Calculated properties

formula, case, functional, remark, maximum Gibbs energy rise from the reactants or any minimum to a later transition state at 25 °C [kJ mol⁻¹], "log₁₀(k_TST/s⁻¹) per bond (25 °C, [etchant] = 1 M)"
aqueous cleavage of the Si-N bond of Si(OPO(OH)2)(OH)2-NHSiH3 (a cluster model of nitride in phosphoric acid) by H2PO4⁻, "associative attack at 1 molar etchant, with 3 more water molecules included explicitly", PBE0-D3(BJ)/SMD//B3LYP-D4, this method missed its lab check; ωB97M-V's Si-N barriers are far below those from measured etch rates, 39.0, 6.0
"the aqueous cleavage of the Si-Si bond of Si(OH)2-Si on an edge of a ten-atom cage cut from silicon and capped with H, as on a (100) face (a cluster model of silicon) by acid hydrolysis with H3O⁺", "3 further explicit waters, etchant at 1 mol/L, direct path with no adduct", PBE0-D3(BJ)/SMD//B3LYP-D4, "this method missed its lab check; probably too high, as the hydronium must stay beside the bond", 117.3, -7.7